Calculated properties

At the r²SCAN level, PdPtCu in I4mm shows a shear modulus of 60.3 GPa and a Young's modulus of 165 GPa.